First-principles data

Task: estimate the r2SCAN ΔSCF on r2SCAN+rVV10 geometries result for a Si atom (bonded to 2 N and 2 C) of intact adsorbed SiMe2(NMe2)2 on bare amorphous InGaZnO4 (coverage 0.86 per nm²) (remark: its lab check passed, but had no case like this; one small patch, and a learned potential made the glass).
Answer: core-level Si 2p3/2 binding energy (from the vacuum level of the adsorbate-free surface, calibrated to one measured line) 107.91 eV

Task: estimate the rev-vdW-DF2 result for the surface reaction HCOO_ads → HCO_ads + O_ads on single-crystal Ru(0001) (remark: this method missed its lab check).
Answer: activation barrier from the adsorbed reactant 0.90 eV

Q: What does r2SCAN+rVV10 give for W(110) with a top layer of composition W0.75Mo0.25 (remark: the added element's arrangement is assumed)?
A: The d-band centre of top-layer Mo relative to the Fermi level is -0.17 eV and the d-band centre of top-layer W relative to the Fermi level is -0.02 eV.

Task: estimate the r2SCAN+rVV10 result for yttrium–scandium co-doped tetragonal Hf0.5Zr0.5O2 (P42/nmc), on 3.12% and 3.12% of cation sites respectively, with 1.56% of O sites vacant as compensation (stress-free, Hf15Zr15YScO63 SQS supercell, one configuration).
Answer: mean Bader charge of Y 2.26 e, mean Bader charge of Hf 2.74 e, mean Bader charge of Zr 2.70 e, mean Bader charge of Sc 2.11 e and mean Bader charge of O -1.36 e

Task: estimate the r2SCAN+rVV10 result for a gain peak (mostly the antisymmetric Si-O stretch of O bonded to two Si) in the infrared difference spectrum (after less before, reacting groups only, field normal to the surface, 20 cm-1 line width) of the step O-H* + O-SiMe2(NMe2)* → (O)2SiMe2* + HNMe2 (earlier: SiMe2(NMe2)2 binds at O-H and loses NMe2 as HNMe2) on amorphous SiO2 with 4.1 OH/nm² (A_cell = 1.5 nm²) (remark: not checked against measurements; one small patch, and a learned potential made the glass; the product may have lower forms).
Answer: infrared intensity gained (per cell, as that of one line of the same height) 330 km/mol

Task: estimate the r2SCAN+rVV10 result for one Al atom on suspended single-layer 1H-MoS2 with two adjacent S2 double vacancies, each an empty column (at its most stable site).
Answer: distance from the sheet's mid-plane 0.71 Å, Bader charge of Al 1.59 e, Hirshfeld moment of Al 0.01 μB, net spin moment 1 μB, shortest Al-S distance 2.22 Å and shortest Al-Mo distance 2.52 Å

Q: What does HSE06 ΔSCF give for a Hf atom (bonded to 5 O at 1.94 to 2.22 Å; 6.9 Å into the amorphous HfSiO4 from the interface) in a stack of Si(001)–HfSiO4 interface (remark: atoms' shifts narrowly missed their lab check; one small model of the interface; a final state kept from drawing electrons into an empty level; the frozen core made Hf's shifts 21% too large in test molecules)?
A: The core-level Hf 4f binding-energy shift (relative to the mean line inside the amorphous HfSiO4) is 0.03 eV.

Task: estimate the RPBE//r2SCAN+rVV10 result for the reaction 1/2 Cl2(g) → Cl(surface) on Cl-covered Mo(100) at a coverage of 20.2 Cl atoms/nm², starting from the clean surface (A = 0.79 nm² per surface cell) (remark: r2SCAN+rVV10 missed its lab check; a rebuilt layer, which a real surface needn't reach; its electronic state is in doubt; r2SCAN+rVV10's magnetism here may be an artefact).
Answer: mean reaction energy (from zero up to this coverage) -1.42 eV and mean reaction energy (from 15.2 per nm² up to this coverage) -0.53 eV

Task: estimate the transition-state theory with Eckart tunneling on PW6B95-D3(BJ)//ωB97X-D3(BJ) result for the gas-phase ligand exchange Pt(CH3)3Cp + SiH2Cl2 → Pt(CH3)2CpCl + SiH2ClCH3 (remark: not checked against measurements; part of the path wasn't followed, so the barrier may be higher).
Answer: log10 of the rate constant in cm³ molecule⁻¹ s⁻¹ (100 °C, high-pressure limit) -39.1, log10 of the rate constant in cm³ molecule⁻¹ s⁻¹ (200 °C, high-pressure limit) -34.2, log10 of the rate constant in cm³ molecule⁻¹ s⁻¹ (300 °C, high-pressure limit) -31.0 and log10 of the rate constant in cm³ molecule⁻¹ s⁻¹ (400 °C, high-pressure limit) -28.7

Task: estimate the DFT-PBEsol result for rutile TiO2 with 1 Ge for Ti in 8 formula units ((001) film at 0% biaxial strain, space group C2/m, the ideal rutile cell's axes a ≤ b, single domain at 0 K and fixed strain) (remark: the same calculation in r2SCAN+rVV10 missed its lab check; undoped rutile TiO2 comes out much too soft).
Answer: lowest principal static permittivity 97.9, middle principal static permittivity 184 and highest principal static permittivity 202

Q: What does PBEsol on r2SCAN geometries give for Rh-site Sc at the energy barrier top for 1/6[11-2] shear on (111) in rhodium metal (Fm-3m) (remark: not checked against measurements)?
A: The segregation energy (on the site nearest the fault plane, negative if bound) is -0.136 eV and the segregation energy (on the lowest site near the fault, negative if bound) is -0.111 eV.

Task: estimate the DFT (LDA) result for ytterbium-doped wurtzite GaN (8.33% of cation sites) (stress-free, Ga44Yb4N48 SQS supercell, one configuration, monodomain) (remark: not checked against measurements).
Answer: piezoelectric constant e33 1.10 C/m², piezoelectric constant e31 -0.52 C/m², piezoelectric constant e15 -0.31 C/m² and piezoelectric constant e31,f of a clamped film -0.88 C/m²